Calculated properties

Formula & Functional & Remark & Formation energy when neutral (from O2 gas and α-S) [eV] \\
\hline
O_S + V_S (same atomic plane) in a free-standing 2H-MoS$_2$ ML & HSE & not checked against measurements & 1.88 \\